First-principles data

| crystal | space group | theory | mass density [g/cm3] | decomposition energy (negative if stable) [meV atom⁻¹] | cohesive energy per atom [eV/atom] |
|---|---|---|---|---|---|
| trigonal B4AsP3 | P3m1, No. 156 | DFT (r2SCAN) | 3.61 | 24 | 5.10 |